Simulation summary

crystal	symmetry	system	functional	lowest zone-center optical phonon frequency (negative if imaginary) [cm⁻¹]
bismuth scandate (BiScO3)	P4mm, #99	at a pressure of 4 GPa	PBEsol	-105.7